At the r2SCAN level, FeAl2Ge (P21/m) shows a calculated bandgap energy of 0.0 eV. According to HSE06, Ba2CoAs2 (Ibam) has a calculated bandgap energy of 1.4 eV. According to r2SCAN, CoNi3Si2 (Pmn21, No. 31) has a calculated bandgap energy of 0.0 eV. According to PBEsol, C4Re3Ta4 (I4/mmm, No. 139) has a calculated bandgap energy of 0.0 eV. At the r2SCAN level, Mg2Si4W3 (P21/c, No. 14) shows a calculated bandgap energy of 0.0 eV. According to HSE06, Mn6O12W (R-3, No. 148) has a calculated bandgap energy of 2.3 eV. At the r2SCAN level, Co6SiW (P-6m2, No. 187) shows a calculated bandgap energy of 0.0 eV. At the r2SCAN level, CaCu2O2 (I41/amd, No. 141) shows a calculated bandgap energy of 1.7 eV. According to HSE06, Si3N4 (silicon nitride) (Pmn21, No. 31) has a calculated bandgap energy of 5.5 eV. Experimentally, Si3N4 (amorphous) has a band gap of 5.0 eV (approximate value). At the r2SCAN+rVV10 level, LaLuTe3 (Cmcm) shows a calculated bandgap energy of 0.3 eV. According to HSE06, Li3FeN2 (lithium iron nitride) (I-42d, No. 122) has a calculated bandgap energy of 3.1 eV. At the r2SCAN level, K5N3Si (P21/m, No. 11) shows a calculated bandgap energy of 0.0 eV.